Compound & Symmetry & System & Theory & Remark & ΔE relative to the C2/m ordered structure (42% unlike pairs) [meV per atom] \\
\hline
Mg$_{3}$ZnO$_{4}$ & C2/m & C2/m ordering, 46% unlike pairs & rigid-ion Morse (force field) & - & 0.555 \\
Sc$_{3}$InN$_{4}$ & C2/m & C2/m ordering, 46% unlike pairs & PBEsol0 & doubtful: it includes the strain energy of another functional's geometry & 7.420 \\